Computed values

According to r2SCAN+rVV10, C8H6Cu2I2N2 [P21/c, #14] has an a-axis hole mass mh,a of 1.9 m0.
According to r2SCAN+rVV10, C10H8Cl3N3OS [P-1, #2] has an a-axis hole mass mh,a of 2.7 m0 and a hole effective mass at 13° from [01−1] of 26 m0.
At the DFT-r2SCAN level, Ga(SO4)F [C2/c, #15] shows a hole effective mass at 10° from [10−1] of 1.4 m0, a b-axis hole mass mh,b of 3.6 m0 and a hole effective mass at 9° from [101] of 5.5 m0.
At the r2SCAN+U+rVV10 level, CoTcCl6 [C2/m, #12] shows a b-axis hole mass mh,b of 4.6 m0, a hole effective mass at 17 degrees from the crystallographic c direction of 4.6 m0 and a valence-band hole effective mass at an angle of 17° to the reciprocal axis a* of 5.8 m0.
At the r2SCAN+U level, LiMn(AsO4)(CO3) [P21, #4] shows a b-axis hole mass mh,b of 5.0 m0, a c-axis hole effective mass of 14 m0 and a mh* normal to the bc plane of 18 m0.
At the r2SCAN+rVV10 level, C17H14ClNO [P21, #4] shows an a-axis hole mass mh,a of 1.5 m0.
At the DFT-r2SCAN level, Li3CuH4 [Pmn21] shows a c-axis hole effective mass of 0.55 m0, a b-axis hole mass mh,b of 2.2 m0 and an a-axis hole mass mh,a of 3.3 m0.
At the r2SCAN+U level, AgCuFe2O4 [P-6m2, #187] shows a hole effective mass in the ab plane of 2.7 m0.